Co₂VSiGe (No. 63)
functional: DFT-r2SCAN
mean distance from Ge to its 5 nearest neighbours: 2.292 Å